DFT results

Formula & Symmetry & Functional & Remark & Result \\
\hline
Ba$_{2}$Ag$_{2}$Te$_{3}$ & C2/m & r2SCAN + SOC & - & spin splitting of the valence band 0.00 meV; valence-band spin-splitting coefficient α 0.00 eV Å; conduction-electron spin splitting 0.00 meV; conduction-band spin-splitting constant α 0.00 eV Å \\
Na$_{2}$NiTeO$_{6}$ & P$\bar{3}$1c & r2SCAN+U shifted to the HSE06 gap & - & n$_{⊥c}$ (λ = 589 nm) 2.35; n$_{c}$(589 nm) 2.04 \\
Sr$_{3}$As$_{2}$O & Pbam & r2SCAN+rVV10 shifted to the HSE06 gap & - & index of refraction along a at a wavelength of 589 nm 3.08; RI at 589 nm (along b) 3.06; n$_{c}$(589 nm) 2.76 \\
Pr2GeO4(CN2) & P-1 & DFT (r2SCAN) & 4f levels left out & hull distance 7 meV/atom; density 5.39 g/cc \\
Rb$_{4}$PaNp$_{3}$Te$_{8}$ & R$\bar{3}$m & r2SCAN+rVV10 & - & Drude plasma energy ħΩ_p 0.64 eV; root mean square (RMS) electron velocity on the Fermi surface 1.70 ×10⁵ m/s; ρ$_{0}$ × λ 218 ×10⁻¹⁶ Ω m²; ω$_{p}$,min 0.54 eV; maximum plasma energy ħω_p 0.69 eV; product of resistivity and electron mean free path along the most favourable axis 191 ×10⁻¹⁶ Ω m² \\
Pt$_{4}$Ge$_{2}$Bi$_{3}$ & C2/m & DFT (r2SCAN) & - & 5d-projected electron count per Pt site in the occupied bands 9.0; centroid of the occupied Pt 5d PDOS (E$_{F}$ = 0) -3.51 eV; 4s-projected electron count per Ge site in the occupied bands 1.6; centroid of the occupied Ge 4s PDOS (E$_{F}$ = 0) -8.96 eV; 4p-projected electron count per Ge site in the occupied bands 2.7; centroid of the occupied Ge 4p PDOS (E$_{F}$ = 0) -4.30 eV \\
Sc6ON2 & C2/m & DFT (r2SCAN) & - & maximum ρλ over the transport axes 42.5 ×10⁻¹⁶ Ω m² \\
Bi2WO6 & Pca21 & hybrid DFT (HSE06) & - & calculated band gap 3.37 eV \\
C14H8CuF4N4O4 & P-1 & r2SCAN+rVV10 & - & average net Bader charge per Cu atom 1.17 e; average net Bader charge per C atom 0.71 e; average net Bader charge per O atom -1.23 e; average net Bader charge per N atom -1.33 e; average net Bader charge per H atom 0.23 e; average net Bader charge per F atom -0.68 e \\
MnRhTiSe$_{4}$ & Cm & DFT (r2SCAN) & - & magnetic moment per atom 0.58 μ_B/atom \\
TlGdZnSe3 & Cmcm & r2SCAN+rVV10 & - & magnetic moment per atom 0.00 μ_B/atom \\
LaPd$_{2}$P$_{2}$ & I4/mmm & DFT (r2SCAN) & - & interband contribution to ε$_{2}$ at 3 eV 11; interband contribution to ε$_{2}$ at 5 eV 8.8 \\
Ca$_{2}$PtGaO$_{6}$ & P2$_{1}$/c & DFT (r2SCAN) & - & interband contribution to ε$_{2}$ at 0.5 eV 7.6; interband contribution to ε$_{2}$ at 0.75 eV 1.1; interband contribution to ε$_{2}$ at 1 eV 0.13; interband contribution to ε$_{2}$ at 1.25 eV 1.1; interband contribution to ε$_{2}$ at 1.5 eV 1.3; interband contribution to ε$_{2}$ at 2 eV 0.63 \\
Y3Ni2Zn4 & C2/m & DFT (r2SCAN) & - & 4d-projected electron count per Y site in the occupied bands 2.5; centroid of the occupied Y 4d PDOS (E$_{F}$ = 0) -2.11 eV; 3d-projected electron count per Ni site in the occupied bands 8.9; centroid of the occupied Ni 3d PDOS (E$_{F}$ = 0) -1.72 eV; 3d-projected electron count per Zn site in the occupied bands 9.9; centroid of the occupied Zn 3d PDOS (E$_{F}$ = 0) -7.35 eV \\
Sr$_{2}$RhIrIn$_{4}$ & Amm2 & DFT (r2SCAN) & - & modulus of elasticity in shear 27.6 GPa; elastic modulus (E) 71.6 GPa; transverse contraction ratio 0.30; density 7.98 g/cc; bulk modulus 55.1 GPa; universal anisotropy factor A$_{U}$ 1.7 \\
Fe$_{2}$Ni$_{8}$As & C2/m & DFT (r2SCAN) & - & Drude plasma energy ħΩ_p 4.26 eV; root mean square (RMS) electron velocity on the Fermi surface 3.22 ×10⁵ m/s; ρ$_{0}$ × λ 11.8 ×10⁻¹⁶ Ω m²; ω$_{p}$,min 3.89 eV; maximum plasma energy ħω_p 4.59 eV; product of resistivity and electron mean free path along the most favourable axis 9.14 ×10⁻¹⁶ Ω m² \\
Mg$_{2}$RhIn$_{2}$ & Ibam & DFT (r2SCAN) & - & L* 86; CIELAB a* -3; b* coordinate in CIELAB colour space 4; CIELAB chroma C* 4 \\
MoF4 & P1 & r2SCAN+U+rVV10 & - & b-axis hole mass m$_{h}$,b 5.0 mₑ; effective hole mass along a direction tilted 15° from the normal to the a–b plane 11 mₑ \\
Y$_{2}$CoNi & P2$_{1}$/m & DFT (r2SCAN) & - & average Bader volume per Y atom 17.3 Å3; average Bader volume per Co atom 23.7 Å3; average Bader volume per Ni atom 23.4 Å3 \\
PbCuTe$_{2}$O$_{7}$ & Pbcm & DFT (r2SCAN) & - & hull distance 0.0 meV/atom; cohesive energy per atom 3.93 eV per atom; density 7.06 g/cc; formation energy with SOC -1.056 eV per atom \\
LaCo$_{8}$P$_{5}$ & Pmmn & DFT (r2SCAN) & - & first-neighbor distance r(Co–P) 2.12 Å; first-neighbor distance r(La–Co) 3.06 Å \\
Pd$_{3}$Ga$_{2}$S$_{2}$ & R$\bar{3}$m & DFT (r2SCAN) & - & L* 71; CIELAB a* 2; b* coordinate in CIELAB colour space 4; CIELAB chroma C* 5 \\
Cu$_{3}$BSe$_{4}$ & I$\bar{4}$2m & DFT (r2SCAN) & - & interband contribution to ε$_{2}$ at 3 eV 0.24; interband contribution to ε$_{2}$ at 5 eV 8.5 \\
Ag$_{2}$MnP$_{2}$S$_{6}$ & C2/c & r2SCAN+rVV10 & - & EFG tensor eigenvalue V$_{zz}$ for P -0.87 ×10²¹ V/m²; P quadrupolar asymmetry parameter η$_{Q}$ 0.28 \\